Computed values

amorphous phase of InGaZnO4 (3 K/ps quench), O atom (bonded to 1 In, 1 Ga and 1 Zn; 3.49 Å from the defect) at an O vacancy holding one H (charge -1; as H on metal; the missing O was bonded to 1 Ga and 2 Zn; nearest metals Ga at 1.8 Å, Zn at 2.0 Å, Zn at 2.7 Å, Ga at 3.0 Å and Ga at 3.3 Å)
functional: r2SCAN
remark: not checked against measurements; a learned potential made the glass; metals trap two of the electrons, and in HSE06 such forms are almost never as stable as charge +1; includes a lasting rearrangement of the glass; without the cell's charged background, about 0.2 eV higher per unit of positive charge; with the core hole its sign may differ
O 1s binding energy shift without final-state effects, relative to the O average in the defect-free film: -0.67 eV
initial-state chemical shift of the O 1s XPS binding energy from the same atom's defect-free value: -0.24 eV